- a-HfO2 (6.7 OH/nm²), MoO2Cl2 adsorbed on a full inhibitor layer of 3-hexyne (bound by hexyne + H* → C6H11*; 2.5 per nm²), less one molecule per cell,, A = 1.19 nm² per cell: transition-state theory on rev-vdW-DF2//r2SCAN+rVV10 (remark: not checked against measurements; one patch of a glass that a learned potential made; with estimated vibrations) activation energy for molecular desorption from the Arrhenius equation at 400 °C 0.70 eV, 250 °C rate constant for desorption as the intact molecule, as log10(k/s⁻¹) 11.1, 400 °C rate constant for desorption as the intact molecule, as log10(k/s⁻¹) 12.7